Within OFR2, Cr replacing W in hexagonal RuWHfC (P-6m2, No. 187) (site fraction 1/8) is found to have a density of states within about 0.4 eV of the Fermi level of 0.579 states/eV per atom.
Mn substituting for Ta in TaAl2 (Pnma) (1 in 8) was studied in HSE12s, where its density of states within about 0.4 eV of the Fermi level equals 0.297 states/eV per atom, its spin polarisation near the Fermi level equals -3.50 %, its net spin moment of the cell equals 3.845 μB and its largest spin moment on one atom equals 4.207 μB.
Neutral interstitial B in tetragonal RhRuSr2Si2 (P-4m2, No. 115) (calculated in a cell of 24 atoms) was studied in rev-vdW-DF2, where its density of states within about 0.4 eV of the Fermi level equals 0.451 states/eV per atom.
Within HSE06, tetragonal Nb4O5 (P4_2/nmc, No. 137) is found to have a density of states within about 0.4 eV of the Fermi level of 0.166 states/eV per atom.
O replacing N in anti-ReO3-type trisodium nitride (site fraction 1/8) was studied in WC, where its density of states within about 0.4 eV of the Fermi level equals 0.213 states/eV per atom.
Within WC, cubic Zn2PdTi (F-43m, No. 216) is found to have a density of states within about 0.4 eV of the Fermi level of 0.487 states/eV per atom.
Within WC, orthorhombic In2Al2NPAs2 (Pmm2, No. 25) is found to have a density of states within about 0.4 eV of the Fermi level of 0.067 states/eV per atom.
Within LDA, rhombohedral FeMnBr4 (R-3m, No. 166) is found to have a density of states within about 0.4 eV of the Fermi level of 0.593 states/eV per atom, a spin polarisation near the Fermi level of -87.08 % and a largest spin moment on one atom of 4.340 μB.
A neutral O vacancy in rhombohedral Ti8C4NO3 (R-3m, No. 166) (calculated in a cell of 32 atoms) was studied in r²SCAN+D3(BJ), where its density of states within about 0.4 eV of the Fermi level equals 0.366 states/eV per atom.
Neutral interstitial O in rhombohedral MoW (R3, No. 146) (calculated in a cell of 32 atoms) was studied in MS0, where its density of states within about 0.4 eV of the Fermi level equals 0.554 states/eV per atom.
Within HSE06, Co substituting for Ni in Y3NiAl3 (P-1) (1 in 4) is found to have a density of states within about 0.4 eV of the Fermi level of 0.601 states/eV per atom.
Within r²SCAN+D3(BJ)-ATM, a neutral Pd vacancy (site 1 of 5) in TiPd14Sn (P4/mmm) (32-atom cell) is found to have a density of states within about 0.4 eV of the Fermi level of 0.950 states/eV per atom.